Calculated properties

r2SCAN+rVV10 run on amorphous SiO2 with 4.1 F per nm², ligand transfer F* + GeCl4 → Cl* + GeFCl3, which hands Cl to a top Si atom (originally bonded to 3 O and 1 F), 1.45 nm² cell (remark: one patch of a glass that a learned potential made; the surface is metastable, as it has a lower form) finished: interatomic Cl-Si distance in the activated complex (bond made by the reaction) = 2.18 Å, interatomic Ge-F distance in the activated complex (bond made by the reaction) = 1.95 Å, r(Ge-Cl) at the TS, bond broken = 2.43 Å, r(F-Si) at the TS, bond broken = 1.95 Å, lower bound on ν‡, the imaginary frequency at the saddle point = 83 cm-1